{"formula": "CdI2-type PtSe2", "case": "two-dimensional crystal, 1 layer", "xc": "PBEsol", "VBM depth below vacuum [eV]": 5.61}